Computed values

LaCuSbO (P4/nmm, No. 129), (100) slab, 8.2 Å slab by PW91 -> density of states within about 0.2 eV of the Fermi energy 0.369 states/eV per atom
NiFe (R-3m), (11-20) surface, 6.2 Å film by DFT (PBEsol) -> density of states within about 0.2 eV of the Fermi energy 1.087 states/eV per atom, spin polarisation of the electronic states near the Fermi level -59.05 %, largest local magnetic moment (spin contribution) 2.937 Bohr magnetons
B2 NiMn (Pm-3m), (110) surface, 6.2 Å film by r2SCAN meta-GGA -> density of states within about 0.2 eV of the Fermi energy 0.518 states/eV per atom, spin polarisation of the electronic states near the Fermi level -36.01 %, largest local magnetic moment (spin contribution) 3.986 Bohr magnetons
PtCu<sub>4</sub> (Immm, No. 71), (001) slab, 13.0 Å slab by DFT (PBE) -> density of states within about 0.2 eV of the Fermi energy 0.380 states/eV per atom
CeB<sub>6</sub> (Pm-3m, No. 221), (111) slab, 4.7 Å slab by DFT-LDA (remark: doubtful) -> density of states within about 0.2 eV of the Fermi energy 0.896 states/eV per atom, spin polarisation of the electronic states near the Fermi level 63.22 %
rock-salt ZrN (Fm-3m), (001) surface, 4.6 Å film by DFT (PBEsol) -> density of states within about 0.2 eV of the Fermi energy 0.482 states/eV per atom
Mo<sub>2</sub>Pt<sub>3</sub>Pd (Pmm2, No. 25), (110) slab, 4.5 Å slab by DFT (PBEsol) -> density of states within about 0.2 eV of the Fermi energy 0.835 states/eV per atom
CoWP (Pnma, No. 62), (010) slab, 3.7 Å slab by DFT (PBEsol) -> density of states within about 0.2 eV of the Fermi energy 0.971 states/eV per atom